{"formula": "breaking of the Ti-O bond in a cluster model of TiO2, Ti(OH)3-OTi(OH)3, on reaction with HF in the aqueous phase", "case": "6 further explicit waters, etchant at 1 mol/L, a path on which the metal first binds the new group", "xc": "ωB97M-V/C-PCM//B3LYP-D4", "remark": "this method missed its lab check; the metal has fewer neighbors than in many solids, so may react far more easily than its film; the metal may hold too few waters; ωB97M-V's barriers on metals are below measured ones; forms with a further bridge, which can be much lower, were left out", "Δ‡G at 25 °C (greatest increase from the reactants or any preceding local minimum) [kJ/mol]": 57.5, "log10 of the Eyring rate constant per bond (s⁻¹) at 25 °C and 1 M etchant": 2.7}
{"formula": "Ir_4 supported on CH3-passivated Si(111), every top-layer Si atom capped by a single CH3", "case": "lowest form found, unreacted with the surface", "xc": "rev-vdW-DF2", "remark": "the same calculation in r2SCAN+rVV10 missed its lab check; may include a change of the surface itself; an atom lies within the surface; includes the cost of raising sunken adatoms to the surface; rests on an intact structure that is metastable against reacting with the surface", "energy gain per atom on clustering of isolated adatoms (positive if clustering is favorable) [eV]": -1.74, "dissociation energy for loss of one atom as an isolated adatom [eV]": -0.08}
{"formula": "amorphous gallium zinc oxide (Ga:Zn = 1:2 in atomic ratio) with interstitial fluorine", "case": "mean over 3 sites with 1 Ga + 2 Zn around the defect's anion", "xc": "HSE06", "remark": "a learned potential made the glass; not checked against measurements; a lower hop is often missed; one hop doesn't show how mobile it is", "lowest single-jump migration energy of F (charge -1) [eV]": 0.99}
{"formula": "baddeleyite-type HfO2", "case": "defect pair of H in an interstitial position and a W dopant on a Hf site, charge 0, spin 1/2, about C1 symmetry, nucleus: Hf with 7 O at 2.06 to 2.25 Å, 3.5 Å from the atom with the most spin", "xc": "HSE06", "remark": "hardly checked against measurements for such a metal; the isotropic part lacks core polarization", "Hf-177 isotropic HFCC [MHz]": 8.66, "dipolar ¹⁷⁷Hf hyperfine coupling constant T (A∥ = a_iso + 2T) [MHz]": -0.25}